Relaxed structures from a DFT study of the reaction Si2H6* → SiH3SiH2* + H* on Si-terminated NiSi2(111) precovered with 5.2 CH2CHCH2 per nm²

They can include metastable forms and reference structures, such as a clean host or a free molecule. Learned potentials proposed many of the starting structures, and made any amorphous part.

A slab (C18H30Ni36Si72), relaxed in rev-vdW-DF2 with the first 54 atoms held:
156
Lattice="11.5344 0 0 -5.7672 9.9891 0 0 0 32.5" pbc="T T F"
Si 0 2.22 6
Si 3.845 2.22 6
Si 7.69 2.22 6
Si -1.922 5.55 6
Si 1.922 5.55 6
Si 5.767 5.55 6
Si -3.845 8.879 6
Si 0 8.879 6
Si 3.845 8.879 6
Ni 1.922 1.11 6.785
Ni 5.767 1.11 6.785
Ni 9.612 1.11 6.785
Ni 0 4.44 6.785
Ni 3.845 4.44 6.785
Ni 7.69 4.44 6.785
Ni -1.922 7.769 6.785
Ni 1.922 7.769 6.785
Ni 5.767 7.769 6.785
Si 0 0 7.57
Si 3.845 0 7.57
Si 7.69 0 7.57
Si -1.922 3.33 7.57
Si 1.922 3.33 7.57
Si 5.767 3.33 7.57
Si -3.845 6.659 7.57
Si 0 6.659 7.57
Si 3.845 6.659 7.57
Si 1.922 1.11 9.139
Si 5.767 1.11 9.139
Si 9.612 1.11 9.139
Si 0 4.44 9.139
Si 3.845 4.44 9.139
Si 7.69 4.44 9.139
Si -1.922 7.769 9.139
Si 1.922 7.769 9.139
Si 5.767 7.769 9.139
Ni 0 0 9.924
Ni 3.845 0 9.924
Ni 7.69 0 9.924
Ni -1.922 3.33 9.924
Ni 1.922 3.33 9.924
Ni 5.767 3.33 9.924
Ni -3.845 6.659 9.924
Ni 0 6.659 9.924
Ni 3.845 6.659 9.924
Si 0 2.22 10.709
Si 3.845 2.22 10.709
Si 7.69 2.22 10.709
Si -1.922 5.55 10.709
Si 1.922 5.55 10.709
Si 5.767 5.55 10.709
Si -3.845 8.879 10.709
Si 0 8.879 10.709
Si 3.845 8.879 10.709
Si -1.913 3.314 12.285
Si 1.957 3.312 12.281
Si 5.802 3.329 12.301
Si -3.824 6.663 12.291
Si 0.02 6.659 12.288
Si 3.871 6.663 12.289
Si -5.731 9.961 12.28
Si -1.877 9.976 12.297
Si 1.961 9.978 12.303
Ni 0.019 2.192 13.005
Ni 3.88 2.211 13.044
Ni -1.91 5.541 13.033
Ni 1.94 5.54 13.01
Ni 5.792 5.571 13.031
Ni 0.046 8.86 13.046
Ni 3.894 8.868 13.048
Ni 7.721 2.21 13.068
Ni -3.8 8.871 13.055
Si 0.017 4.416 13.727
Si 1.952 1.11 13.807
Si 5.797 1.087 13.823
Si 9.637 1.079 13.845
Si 3.88 4.443 13.796
Si 7.684 4.444 13.812
Si -1.879 7.757 13.838
Si 1.977 7.762 13.85
Si 5.807 7.772 13.904
Si 0.036 2.205 15.397
Si 1.932 5.509 15.392
Si 3.925 2.222 15.506
Si 7.718 2.192 15.543
Si -1.896 5.503 15.468
Si 5.766 5.604 15.511
Si 0.102 8.823 15.523
Si 3.933 8.811 15.531
Si -3.721 8.887 15.474
Ni 0.013 4.398 15.959
Ni 3.856 4.456 16.043
Ni 5.811 1.047 16.071
Ni 1.977 1.141 16.065
Ni 9.657 1.089 16.104
Ni 7.677 4.428 16.052
Ni -1.823 7.718 16.1
Ni 2.021 7.697 16.117
Ni 5.934 7.822 16.211
Si 0.052 0.098 16.851
Si -1.891 3.332 16.898
Si 1.938 3.366 16.874
Si -3.727 6.596 16.912
Si 0.078 6.571 16.924
Si 1.994 9.917 16.95
Si -1.883 9.962 16.945
Si 5.759 3.337 16.961
Si 3.183 6.248 17.547
C 5.894 7.443 18.292
H 5.149 5.491 18.632
C 4.75 6.516 18.613
C 1.858 3.918 18.709
C 0.539 6.169 18.747
C 7.256 6.868 18.706
H -3.429 9.513 18.727
H 4.547 2.333 18.752
C 5.53 2.822 18.846
C 9.33 3.484 18.799
C 1.907 5.458 18.823
H 5.743 8.43 18.751
C -2.426 9.969 18.816
C 7.748 0.052 18.874
H 8.263 3.202 18.854
H 6.257 2.011 18.974
H 3.164 1.019 19.136
H 7.94 1.124 19.055
H -2.171 4.552 19.076
H 0.966 3.494 19.196
H 2.736 3.48 19.214
H -0.259 5.584 19.235
H -3.638 7.588 19.229
H 0.959 9.823 19.225
H 7.182 5.952 19.311
H 0.607 7.139 19.268
H 4.024 9.346 19.298
H 10.309 1.61 19.434
H 4.385 6.716 19.637
H -1.424 8.167 19.581
C 2.984 9.252 19.634
C -1.406 2.648 19.739
H 2.338 5.704 19.814
C -1.597 9.229 19.8
C 5.529 3.684 20.059
H 4.648 4.315 20.214
C 2.715 8.498 20.706
C -0.919 3.067 20.913
H 7.368 3.058 20.946
C -1.075 9.757 20.913
C 6.474 3.683 21.01
H 1.698 8.395 21.092
H 4.555 0.823 21.168
H -1.064 4.094 21.26
H 3.505 7.978 21.251
H -0.355 2.397 21.565
H -0.491 9.155 21.611
H 6.378 4.311 21.897
